Simulation summary

Ti<sub>2</sub>Pd<sub>2</sub>GaSb in I-42d
functional: HSE06
CBM effective mass: 0.78 mₑ

NaLiTe in P4/nmm
functional: PBEsol
remark: doubtful
CBM effective mass: 0.20 mₑ